Computed values

| Crystal | Space group | Case | Method | Result |
|---|---|---|---|---|
| TiZr$_{2}$TaSe$_{8}$ | C2/m, No. 12 | arsenic-for-selenium substitution (site 1 of 4), 1 out of 16 | rVV10 | DOS near E$_{F}$ (about ±0.4 eV) 0.377 states/eV per atom |
| PbMn$_{2}$I$_{6}$ | C2/m, No. 12 | neutral lead-on-iodine antisite (next to 1 Mn and 2 Pb), calculated in a cell of 36 atoms | BEEF-vdW | theoretical E$_{gap}$ (HOMO-LUMO) 0.486 eV |
| MgZnSn$_{2}$As$_{4}$ | I$\bar{4}$, No. 82 | silicon-for-arsenic substitution, 1 out of 16 | r2SCAN meta-GGA | lattice constant a 5.947 Å; lattice constant c 11.95 Å; average distance from the dopant site to its 4 nearest neighbors 2.555 Å; atomic volume change ΔΩ/Ω$_{0}$ -0.130 % |
| Mg3Y3PtSi2 | P31m | As substituting for Si, 1 in 12 | r²SCAN+D3(BJ)-ATM+SOC | DOS near E$_{F}$ (about ±0.4 eV) 0.319 states/eV per atom |